DFT results

When the band of the Si-O stretch of OH bonded to Si (mixed with the bend of OH bonded to Si; motion of the slab's own bonds; 5 modes per cell) at the reacting site before the step O-H* + Hf(NEt2)4 → O-Hf(NEt2)3* + HNEt2 on α-cristobalite SiO2(101) with 4.9 single silanols per nm² (1.6 nm² cell) is calculated with PBEsol (remark: not checked against measurements), the IR intensity per cell with the field normal to the surface is 300 km/mol. When the band of the N-C stretch of CH3 bonded to N (mixed with the C-C stretch of CH3 bonded to C; the lower in wavenumber of 2 such; 3 modes per cell) at the reacting site after the step Hf(NEtMe)4 → Hf(NEtMe)3* + NEtMe* on clean p(2×2)-reconstructed Si(100) surface with asymmetric dimers (1.2 nm² cell) is calculated with PBEsol (remark: not checked against measurements; the product may have lower forms; rough, from few k-points), the absolute IR intensity A per cell (E ∥ surface, both directions summed) is 330 km/mol.